Computed values

Q: What does rev-vdW-DF2 give for tmeda adsorbed on Si-terminated NiSi2(111) precovered with 15.6 Ni per nm² (1.15 nm² cell, tmeda: tetramethylethylenediamine)?
A: The minimum adsorbate–surface N–Ni distance is 2.08 angstrom, the d_max(C-N) within the adsorbate is 1.50 angstrom and the r(C–C) within the adsorbate is 1.53 angstrom.